Cl2CrH12IN4 (space group No. 12), neutral N-on-Cl antisite defect (NCl), 40-atom simulation cell, with respect to the elemental phases / LDA (remark: doubtful: it includes the strain energy of another functional's geometry) / formation enthalpy: 2.64 eV
AsGa4PSb2 (space group No. 156), neutral As-on-Sb antisite defect (AsSb) (site 2 of 2), 32-atom simulation cell, with respect to the elemental phases / MACE-MPA-0 (machine-learned potential) / formation enthalpy: -0.43 eV
Ba2CaO6W (space group No. 87), neutral O monovacancy (VO) (4-fold site), 30-atom simulation cell, with respect to the elemental phases / PBE (remark: doubtful: it includes the strain energy of another functional's geometry) / formation enthalpy: 6.28 eV
NbMoTe4 (space group P-6m2), neutral Te vacancy (next to 3 Nb), 24-atom cell, from the pure elements / r2SCAN (remark: doubtful: it includes the strain energy of another functional's geometry) / formation enthalpy: 1.74 eV